- CsMgAgSe2 [Cmme]: DFT (PBEsol) bulk modulus 21 GPa
- CaZn2AlSi [Imm2]: DFT (PBEsol) bulk modulus 74 GPa
- Nb5Al [Cmmm]: SevenNet-l3i5 (machine-learned potential) bulk modulus 166 GPa
- CaPbScIn [F-43m]: DFT (PBEsol) bulk modulus 50 GPa